At the Hartree-Fock level, the point defect Se<sub>S</sub> (site 2 of 2) in orthorhombic GdPS [Pnma, orthorhombic] (1 in 16) shows a net magnetic moment of the simulation cell (spin only) of 112 Bohr magnetons and a largest local magnetic moment (spin contribution) of 7.068 Bohr magnetons.

According to MACE-MPA-0 (machine-learned potential), the point defect Li<sub>i</sub><sup>0</sup> in monoclinic In<sub>2</sub>GaN<sub>3</sub> [Cc, monoclinic] (36-atom cell, from the pure elements) has a defect formation enthalpy ΔH<sub>f</sub> of 0.49 eV.